Computed values

Q: What does HSE12+SOC give for NbTiSiGe3 (C2)?
A: The computed band gap is 0.0 eV.

Q: What does DD-RSH-CAM give for PF3 (Ama2) (at 1 GPa)?
A: The computed band gap is 10.7 eV.